Simulation summary

formula  system  theory  remark  transition level above valence band of orthorhombic Hf0.5Zr0.5O2 (+4/+3) [eV]
O vacancy plus N close to the interface between orthorhombic-phase Hf0.5Zr0.5O2(100) and amorphous Al2O3  0.7 Å into the a-Al2O3 from interface 1  TASK  one site in one model; one charge is only metastable; the glass itself may hold the carrier; the passivant doesn't stay bonded at the defect; the same calculation in HSE06 missed its lab check  0.42